| crystal | space group | theory | result |
|---|---|---|---|
| Zr₃NiPd₃As₄ (zirconium nickel palladium arsenide) | Pm | r2SCAN | atomic volume 17.7 Å^3/atom |
| La3Mg2Pt2AuIn | Amm2 | r2SCAN | reflectivity for light of wavelength 450 nm 47 %; reflectivity for light of wavelength 550 nm 56 %; reflectivity for light of wavelength 633 nm 59 %; reflectivity for light of wavelength 650 nm 58 % |
| Sr-Cu-Zn compound Sr₂Cu₄Zn₅ | C2/m | r2SCAN | electron occupation of the 3d subshell per copper atom 9.8; occupied Cu 3d band center relative to the Fermi level -3.23 eV; electron occupation of the 3d subshell per zinc atom 10; occupied Zn 3d band center relative to the Fermi level -7.53 eV |
| V₂WTe₆ (vanadium tungsten telluride) | C2/m | r²SCAN+rVV10 | elastic constant C44 27.4 GPa; elastic constant C55 21.8 GPa; elastic constant C66 20.8 GPa; elastic constant C15 6.4 GPa; elastic constant C25 -1.6 GPa; elastic constant C35 12.5 GPa |
| Mn2P3O10 | P21/m | HSE06 | calculated electronic band gap 0.51 eV |
| C₉H₇ClN₂O₂ | P1̄ | r²SCAN+rVV10 | mean Bader atomic volume of carbon 10.7 Å^3; mean Bader atomic volume of hydrogen 5.3 Å^3; mean Bader atomic volume of oxygen 15.3 Å^3; mean Bader atomic volume of nitrogen 9.8 Å^3; mean Bader atomic volume of chlorine 30.5 Å^3 |
| NaLi₃BaB₆O₁₂ | R3̄ | r2SCAN | elastic constant C11 119 GPa; elastic constant C12 48.6 GPa; elastic constant C13 39.1 GPa; elastic constant C33 111 GPa; elastic constant C44 36.9 GPa; elastic constant C14 -7.5 GPa |
| Zr6Co2Ru | Immm | r2SCAN | nearest-neighbour spacing d(Co–Co) 2.41 Å; closest Zr–Co contact distance 2.45 Å; closest Zr–Ru contact distance 2.70 Å |
| BaRuGaP | P4/nmm | r2SCAN | mean Bader atomic volume of barium 28.7 Å^3; mean Bader atomic volume of ruthenium 16.6 Å^3; mean Bader atomic volume of gallium 30.1 Å^3; mean Bader atomic volume of phosphorus 21.0 Å^3 |
| Zr2VIr3 | P63/mmc | r2SCAN | mean Bader atomic volume of zirconium 13.5 Å^3; mean Bader atomic volume of vanadium 10.0 Å^3; mean Bader atomic volume of iridium 20.7 Å^3 |
| BaFe₂(P₂O₇)₂ | C2/c | r²SCAN+U shifted to the HSE06 gap | E_onset (direct absorption, α = 1/μm) 4.07 eV; calculated offset of the absorption onset above the band gap 0.26 eV; E_onset (direct absorption, α = 10/μm) 4.20 eV; direct optical absorption coefficient α at λ = 589 nm 0.00 per μm; ideal solar conversion efficiency of a 0.5 micron thick PV cell without phonon-assisted absorption 0.0 % |
| SrIrPdGaSn | P4/nmm | r2SCAN | colour parameter L* 80; a* (CIELAB colour) -1; b* 9; metric chroma C*_ab 9 |